Computed values

ordered Ta0.5Nb2.5Sb (P-4m2, No. 115), (001) face, outermost layer Nb, subsurface Nb2Sb and, on the other side, outermost layer Nb2Sb, subsurface Ta; r2SCAN; γ_avg: 2.20 J/m²; average tensile surface stress (τ11 + τ22)/2: 2.5 N/m